Calculated properties

According to r2SCAN+rVV10, the thorium antimonide Th₃Sb₄ (space group I-43d, #220) has a calculated Eg of 0.2 eV.